DFT results

r2SCAN+rVV10 gives a single Ru adatom on Zn-substituted Co(0001) (Zn in 1/4 of the top layer) (remark: not checked against measurements; the added element's arrangement is assumed) a hopping diffusion barrier in the easiest direction of 0.837 eV and a barrier for exchange with a surface atom of 1.451 eV.